{"compound": "reduced-density amorphous InGaZnO4 (ρ = 5.24 g cm⁻³)", "system": "Ga atom (bonded to 4 O; 3.52 Å from the defect) at an O vacancy holding one H (charge +1; as H on metal; the missing O was bonded to 1 In, 1 Ga and 1 Zn; nearest metals Ga at 1.6 Å, Zn at 2.1 Å, In at 2.5 Å, Zn at 3.0 Å and In at 3.6 Å)", "method": "HSE06 on r²SCAN geometries", "remark": "such values missed their lab check; a learned potential made the glass", "⁷¹Ga NMR quadrupolar coupling parameter C_Q [MHz]": 11.4}